PBE0-D3(BJ) on r2SCAN+rVV10 geometries gives the reaction As-As + H2O → As-OH + H-As of one molecule with one As-As bond in As2Se3 in non-crystalline form (at one 2.55 Å bond picked as typical, with the attacked As bonded to 2 Se and 1 As, and the leaving As to 2 Se and 1 As at angles of 101° and 103° to the bond) (remark: a learned potential made the glass; the attacked bond doesn't fully break) a calculated gamma-point energy gap of the simulation cell at the TS geometry of 2.49 eV and a calculated Γ-point band gap of the product supercell of 2.35 eV.
PBE0-D3(BJ) on r2SCAN+rVV10 geometries predicts that the reaction Si-O + HF → Si-F + H-O of one molecule with one Si-O bond in Si2N2O in non-crystalline form (single site chosen for a low-energy transition state: bond length 1.62 Å, Si under attack with 2 O and 2 N neighbors, departing O with 2 Si neighbors and a bond angle of 94°) (remark: a learned potential made the glass; the molecule splits at another bond first; the attacked bond doesn't fully break) has a calculated Γ-point band gap of the product supercell of 5.72 eV.
r2SCAN+rVV10 predicts that the reaction Si-H + HCl → Si-Cl + H2 of one molecule with one Si-H bond in Si36N22C28H54 model of a-SiCN:H at 39 at% H (at one Si–H bond of length 1.49 Å chosen for a low saddle-point energy, with nearest neighbours 1 H, 1 N and 2 C for the attacked atom and 1 Si for the leaving atom) (remark: the glass is a bond-switching model) has a calculated E_g (Γ point, unreacted cell without the molecule) of 3.94 eV, a calculated E_g (supercell, Γ, pre-reaction complex) of 3.95 eV, a calculated gamma-point energy gap of the simulation cell at the TS geometry of 3.02 eV and a calculated Γ-point band gap of the product supercell of 4.01 eV.
PBE0-D3(BJ) on r2SCAN+rVV10 geometries gives the reaction Hf-O + H2O → Hf-OH + H-O of one molecule with one Hf-O bond in HfO2 in non-crystalline form (representative scissile bond of 2.48 Å, attacked Hf center 7-fold coordinated by O, departing O 3-fold by Hf, angled 96° and 138° from that bond) (remark: a learned potential made the glass) a calculated E_g (Γ point, unreacted cell without the molecule) of 6.11 eV, a calculated E_g (supercell, Γ, pre-reaction complex) of 6.24 eV and a calculated gamma-point energy gap of the simulation cell at the TS geometry of 6.22 eV.
PBE0-D3(BJ) on r2SCAN+rVV10 geometries gives the reaction Si-O + H2O → Si-OH + H-O of one molecule with one Si-O bond in organosilicate glass (SiCOH) with two methyl groups to three Si (modelled as Si27C18O45H54) (at one 1.63 Å bond picked for a low transition state, with the attacked Si bonded to 4 O, and the leaving O to 2 Si at an angle of 126° to the bond) (remark: the glass is a bond-switching model) a calculated E_g (Γ point, unreacted cell without the molecule) of 7.88 eV, a calculated E_g (supercell, Γ, pre-reaction complex) of 7.76 eV, a calculated gamma-point energy gap of the simulation cell at the TS geometry of 7.93 eV and a calculated Γ-point band gap of the product supercell of 7.86 eV.
r2SCAN+rVV10 predicts that the reaction P=O + HF → P(F)-OH of one molecule with one P=O bond in phosphosilicate glass with one P to eight Si (modelled as Si32P4O74) (at one 1.45 Å bond picked for a low product, with the attacked P bonded to 4 O, and the double bond's O to 1 P) (remark: the glass is a bond-switching model) has a calculated E_g (Γ point, unreacted cell without the molecule) of 5.85 eV, a calculated E_g (supercell, Γ, pre-reaction complex) of 5.90 eV, a calculated gamma-point energy gap of the simulation cell at the TS geometry of 5.87 eV and a calculated Γ-point band gap of the product supercell of 5.91 eV.
PBE0-D3(BJ) on r2SCAN+rVV10 geometries gives the reaction Si-O + H2O → Si-OH + H-O of one molecule with one Si-O bond in Na2Si2O5 in non-crystalline form (local environment of one typical 1.56 Å bond: 4 O around the attacked Si, 1 Si and 3 Na around the departing O, with angles of 112°, 113° and 144° to the bond at the latter) (remark: a learned potential made the glass) a calculated E_g (Γ point, unreacted cell without the molecule) of 6.20 eV and a calculated E_g (supercell, Γ, pre-reaction complex) of 6.18 eV.
PBE0-D3(BJ) on r2SCAN+rVV10 geometries gives the reaction Si-N + H2S → Si-SH + H-N of one molecule with one Si-N bond in Si3N4 in non-crystalline form (representative scissile bond of 1.81 Å, attacked Si center 4-fold coordinated by N, departing N 3-fold by Si, angled 114° and 125° from that bond) (remark: a learned potential made the glass) a calculated E_g (Γ point, unreacted cell without the molecule) of 4.89 eV, a calculated E_g (supercell, Γ, pre-reaction complex) of 4.84 eV and a calculated Γ-point band gap of the product supercell of 4.48 eV.
PBE0-D3(BJ) on r2SCAN+rVV10 geometries gives the reaction B-O + H2 → B-H + H-O of one molecule with one B-O bond in BPSG with an atomic ratio B:P:Si = 3:2:14 (modeled as Si28B6P4O75) (single representative site, bond length 1.35 Å, bond angle 142° at the leaving O, nearest neighbors 3 O for the attacked B and 1 B and 1 Si for the leaving O) (remark: the glass is a bond-switching model) a calculated E_g (Γ point, unreacted cell without the molecule) of 7.81 eV, a calculated E_g (supercell, Γ, pre-reaction complex) of 7.86 eV, a calculated gamma-point energy gap of the simulation cell at the TS geometry of 7.74 eV and a calculated Γ-point band gap of the product supercell of 7.77 eV.
r2SCAN+rVV10 gives the reaction Si-O + H2 → Si-H + H-O of one molecule with one Si-O bond in organosilicate glass (SiCOH) with 25% of the bridging O atoms replaced by CH2 (Si32C16O48H32 supercell) (scission of a representative 1.63 Å bond, with 4 O around the attacked silicon and 2 Si subtending 144° at the leaving oxygen) (remark: the glass is a bond-switching model) a calculated E_g (Γ point, unreacted cell without the molecule) of 5.35 eV, a calculated E_g (supercell, Γ, pre-reaction complex) of 5.40 eV, a calculated gamma-point energy gap of the simulation cell at the TS geometry of 5.16 eV and a calculated Γ-point band gap of the product supercell of 5.38 eV.
PBE0-D3(BJ) on r2SCAN+rVV10 geometries gives the reaction Si-O + H2O → Si-OH + H-O of one molecule with one Si-O bond in MgSiO3 in non-crystalline form (scission of a representative 1.62 Å bond, with 4 O around the attacked silicon and 2 Si subtending 122° at the leaving oxygen) (remark: a learned potential made the glass; the attacked bond doesn't fully break) a calculated Γ-point band gap of the product supercell of 6.20 eV.
PBE0-D3(BJ) on r2SCAN+rVV10 geometries gives the reaction Zr-O + NH3 → Zr-NH2 + H-O of one molecule with one Zr-O bond in ZrO2 in non-crystalline form (representative scissile bond of 2.02 Å, attacked Zr center 7-fold coordinated by O, departing O 3-fold by Zr, angled 107° and 145° from that bond) (remark: a learned potential made the glass) a calculated E_g (Γ point, unreacted cell without the molecule) of 5.95 eV and a calculated E_g (supercell, Γ, pre-reaction complex) of 5.86 eV.
r2SCAN+rVV10 predicts that the reaction Si-C + H2O → Si-OH + H-C of one molecule with one Si-C bond in Si42C10O64 model of amorphous silicon oxycarbide containing 9 at.% carbon and no hydrogen (local environment of one typical 1.87 Å bond: 2 O and 2 C around the attacked Si, 4 Si around the leaving C, whose remaining bonds make 101°, 105° and 127° with that bond) (remark: the glass is a bond-switching model) has a calculated E_g (Γ point, unreacted cell without the molecule) of 5.29 eV, a calculated E_g (supercell, Γ, pre-reaction complex) of 5.29 eV, a calculated gamma-point energy gap of the simulation cell at the TS geometry of 4.96 eV and a calculated Γ-point band gap of the product supercell of 5.28 eV.
r2SCAN+rVV10 gives the reaction Si-Si + HF → Si-F + H-Si of one molecule with one Si-Si bond in amorphous Si40O70 cell representing SiOₓ at x = 1.75 (one site selected for a low-lying transition state, d(Si–Si) = 2.37 Å, attacked Si with 3 O and 1 Si neighbors, leaving Si with 3 O and 1 Si, ∠ at the latter = 107°, 110° and 112° from this bond) (remark: the glass is a bond-switching model; the highest of 2 saddles; a higher saddle may lie on the way) a calculated gamma-point energy gap of the simulation cell at the TS geometry of 4.71 eV.
r2SCAN+rVV10 predicts that the reaction Si-O + H2 → Si-H + H-O of one molecule with one Si-O bond in non-crystalline SiOCN with 11 atom % H (represented by Si40O40N18C10H14) (local environment of one typical 1.63 Å bond: 2 O, 1 N and 1 C around the attacked Si, 2 Si around the departing O, with a 126° bond angle at the latter) (remark: the glass is a bond-switching model) has a calculated E_g (Γ point, unreacted cell without the molecule) of 4.68 eV and a calculated E_g (supercell, Γ, pre-reaction complex) of 4.76 eV.
PBE0-D3(BJ) on r2SCAN+rVV10 geometries predicts that the reaction Si-C + H2O → Si-OH + H-C of one molecule with one Si-C bond in non-crystalline SiBCN with 8 atom % H (represented by Si28B24N54C8H10) (at a typical Si–C linkage of 1.9 Å, target Si bonded to 2 N and 2 C, leaving C to 2 B and 2 Si, with Si–C–X angles of 95°, 115° and 130°) (remark: the glass is a bond-switching model; this glass's gap and easiest reactions may be those of defects) has a calculated E_g (Γ point, unreacted cell without the molecule) of 4.30 eV and a calculated E_g (supercell, Γ, pre-reaction complex) of 4.32 eV.
PBE0-D3(BJ) on r2SCAN+rVV10 geometries predicts that the reaction Si-Si + H2O → Si-OH + H-Si of one molecule with one Si-Si bond in hydrogenated amorphous silicon carbide (SiC:H) with 42% H (modelled as Si40C44H60) (at one 2.39 Å bond picked for a low transition state, with the attacked Si bonded to 2 C and 2 Si, and the leaving Si to 1 H, 2 C and 1 Si at angles of 98°, 116° and 116° to the bond) (remark: the glass is a bond-switching model) has a calculated E_g (Γ point, unreacted cell without the molecule) of 4.35 eV, a calculated E_g (supercell, Γ, pre-reaction complex) of 4.35 eV, a calculated gamma-point energy gap of the simulation cell at the TS geometry of 3.85 eV and a calculated Γ-point band gap of the product supercell of 4.37 eV.
PBE0-D3(BJ) on r2SCAN+rVV10 geometries predicts that the reaction Ga-O + H2O → Ga-OH + H-O of one molecule with one Ga-O bond in Ga2O3 in non-crystalline form (representative scissile bond of 1.82 Å, attacked Ga center 4-fold coordinated by O, departing O 3-fold by Ga, angled 119° and 133° from that bond) (remark: a learned potential made the glass; the attacked bond doesn't fully break) has a calculated gamma-point energy gap of the simulation cell at the TS geometry of 4.38 eV and a calculated Γ-point band gap of the product supercell of 4.38 eV.
r2SCAN+rVV10 gives the reaction S-S + HF → S-F + H-S of one molecule with one S-S bond in GeS2 in non-crystalline form (at one 2.05 Å bond picked as typical, with the attacked S bonded to 1 S and 1 Ge, and the leaving S to 2 S at an angle of 107° to the bond) (remark: a learned potential made the glass) a calculated E_g (Γ point, unreacted cell without the molecule) of 1.96 eV, a calculated E_g (supercell, Γ, pre-reaction complex) of 1.94 eV and a calculated Γ-point band gap of the product supercell of 1.89 eV.
PBE0-D3(BJ) on r2SCAN+rVV10 geometries gives the reaction Si-F + NH3 → Si-NH2 + HF of one molecule with one Si-F bond in fluorosilicate glass (SiOF) with 7% F (modelled as Si36F8O68) (at one 1.58 Å bond picked for a low transition state, with the attacked Si bonded to F at 1.58, O at 1.60, O at 1.61 and O at 1.62 Å, and the leaving F to Si at 1.58 Å, the 2nd of 2 such) (remark: the glass is a bond-switching model; the highest of 2 saddles) a calculated gamma-point energy gap of the simulation cell at the TS geometry of 8.22 eV.
PBE0-D3(BJ) on r2SCAN+rVV10 geometries predicts that the reaction Si-O + H2O → Si-OH + H-O of one molecule with one Si-O bond in amorphous Si44O66 cell representing SiOₓ at x = 1.5 (single site selected for low E_TS, d(Si–O) = 1.65 Å, θ(Si–O–Si) = 121°, attacked Si bonded to 3 O + 1 Si, leaving O to 2 Si) (remark: the glass is a bond-switching model; the highest of 2 saddles) has a calculated gamma-point energy gap of the simulation cell at the TS geometry of 4.64 eV.
r2SCAN+rVV10 gives the reaction Ta-O + H2 → Ta-H + H-O of one molecule with one Ta-O bond in Ta2O5 in non-crystalline form (scission of a representative 2.02 Å bond, with 6 O around the attacked tantalum and 2 Ta subtending 167° at the leaving oxygen) (remark: a learned potential made the glass; reducing the cations instead may be far more favourable; the attacked bond doesn't fully break) a calculated Γ-point band gap of the product supercell of 3.65 eV.
PBE0-D3(BJ) on r2SCAN+rVV10 geometries gives the reaction Al-N + HBr → Al-Br + H-N of one molecule with one Al-N bond in amorphous AlN (at one 2.06 Å bond picked as typical, with the attacked Al bonded to 4 N, and the leaving N to 5 Al at angles of 90°, 96°, 110° and 154° to the bond) (remark: a learned potential made the glass) a calculated E_g (Γ point, unreacted cell without the molecule) of 4.14 eV.
PBE0-D3(BJ) on r2SCAN+rVV10 geometries gives the reaction Zr-O + HF → Zr-F + H-O of one molecule with one Zr-O bond in Zr2Al2O7 in non-crystalline form (one reaction site selected for a low transition state, bond length 2.12 Å, 6 O on the attacked Zr, 2 Al and 1 Zr on the leaving O, angles to that bond at O of 108° and 130°) (remark: a learned potential made the glass; the molecule falls apart with no barrier; the attacked bond doesn't fully break) a calculated Γ-point band gap of the product supercell of 6.19 eV.
PBE0-D3(BJ) on r2SCAN+rVV10 geometries gives the reaction Y-O + H2O → Y-OH + H-O of one molecule with one Y-O bond in Y2Si2O7 in non-crystalline form (attack at the Y of one YO7 unit, on a typical 2.19 Å bond whose leaving O is linked to 1 Si and 2 Y at 108° and 141° to it) (remark: a learned potential made the glass) a calculated E_g (Γ point, unreacted cell without the molecule) of 6.71 eV and a calculated E_g (supercell, Γ, pre-reaction complex) of 6.76 eV.
PBE0-D3(BJ) on r2SCAN+rVV10 geometries predicts that the reaction Ga-O + HF → Ga-F + H-O of one molecule with one Ga-O bond in InGaZnO4 in non-crystalline form (at one 1.92 Å bond picked as typical, with the attacked Ga bonded to 5 O, and the leaving O to 1 Ga, 2 Zn and 1 In at angles of 102°, 105° and 109° to the bond) (remark: a learned potential made the glass; the molecule falls apart with no barrier; the attacked bond doesn't fully break) has a calculated Γ-point band gap of the product supercell of 3.52 eV.
PBE0-D3(BJ) on r2SCAN+rVV10 geometries predicts that the reaction Si-O + HF → Si-F + H-O of one molecule with one Si-O bond in Si4O5N2 in non-crystalline form (one site selected for low final-state energy, d(Si–O) = 1.65 Å, ∠Si–O–Si = 91°, attacked Si with 2 O and 2 N neighbors, leaving O with 2 Si) (remark: a learned potential made the glass; the attacked bond doesn't fully break) has a calculated gamma-point energy gap of the simulation cell at the TS geometry of 6.08 eV and a calculated Γ-point band gap of the product supercell of 6.08 eV.
PBE0-D3(BJ) on r2SCAN+rVV10 geometries gives the reaction Se-Se + HF → Se-F + H-Se of one molecule with one Se-Se bond in GeSe2 in non-crystalline form (at one 2.31 Å bond picked as typical, with the attacked Se bonded to 1 Se and 1 Ge, and the leaving Se to 1 Se and 1 Ge at an angle of 100° to the bond) (remark: a learned potential made the glass) a calculated E_g (Γ point, unreacted cell without the molecule) of 2.25 eV and a calculated E_g (supercell, Γ, pre-reaction complex) of 2.25 eV.
PBE0-D3(BJ) on r2SCAN+rVV10 geometries gives the reaction Si-O + HCl → Si-Cl + H-O of one molecule with one Si-O bond in amorphous SiO2 network averaging 1/6 OH group per Si atom (model stoichiometry Si36O75H6) (scission of a representative 1.64 Å bond, with 4 O around the attacked silicon and 2 Si subtending 132° at the leaving oxygen) (remark: the glass is a bond-switching model) a calculated E_g (Γ point, unreacted cell without the molecule) of 8.26 eV, a calculated E_g (supercell, Γ, pre-reaction complex) of 7.84 eV and a calculated Γ-point band gap of the product supercell of 7.84 eV.
PBE0-D3(BJ) on r2SCAN+rVV10 geometries gives the reaction Si-CH3 + H2O → Si-OH + CH4 of one molecule with one Si-CH3 bond in organosilicate glass (SiCOH) with one methyl group to each Si (modelled as Si22C22O33H66) (at one 1.84 Å bond picked for a low transition state, with the attacked Si bonded to 3 O and 1 C, and the leaving C to 3 H and 1 Si at angles of 111°, 111° and 112° to the bond) (remark: the glass is a bond-switching model) a calculated E_g (Γ point, unreacted cell without the molecule) of 7.60 eV, a calculated E_g (supercell, Γ, pre-reaction complex) of 7.68 eV, a calculated gamma-point energy gap of the simulation cell at the TS geometry of 6.78 eV and a calculated Γ-point band gap of the product supercell of 7.65 eV.
PBE0-D3(BJ) on r2SCAN+rVV10 geometries gives the reaction Si-O + H2 → Si-H + H-O of one molecule with one Si-O bond in HfSiO4 in non-crystalline form (at one 1.59 Å bond of the attacked SiO4 unit, selected for low transition-state energy, the leaving O bridging 1 Si and 1 Hf at an angle of 103°) (remark: a learned potential made the glass; the attacked bond doesn't fully break) a calculated gamma-point energy gap of the simulation cell at the TS geometry of 6.29 eV and a calculated Γ-point band gap of the product supercell of 6.54 eV.
r2SCAN+rVV10 gives the reaction C=C + H2O → C(OH)-CH of one molecule with one C=C bond in a-C:H with 36 at.% H (modeled as C96H54) (at one 1.33 Å bond picked as typical, with the attacked C bonded to 3 C, and the double bond's other C to 3 C at angles of 108° and 125° to the bond) (remark: the glass is a bond-switching model) a calculated E_g (Γ point, unreacted cell without the molecule) of 2.74 eV, a calculated E_g (supercell, Γ, pre-reaction complex) of 2.76 eV and a calculated Γ-point band gap of the product supercell of 2.70 eV.